YMo2Fe2 (No. 139) by r²SCAN → mean Bader charge (Y) 1.67 e, mean Bader charge (Mo) 0.02 e, mean Bader charge (Fe) -0.86 e